Calculated properties

1. SrMg2La (space group P4/mmm): r2SCAN ρλ product along [001] 32.70 10⁻¹⁶ Ω m²
2. TiMnRhSi (space group F-43m, cubic): HSEsol conduction-band effective mass 0.50 mₑ
3. Hf2TaN2 (space group R3m, rhombohedral): PBEsol mean atomic volume 13.1 A^3/atom
4. MgZrCo (space group Cmcm, orthorhombic), at 6 GPa: r²SCAN+rVV10 density of states within about 0.2 eV of the Fermi energy 0.632 states/eV per atom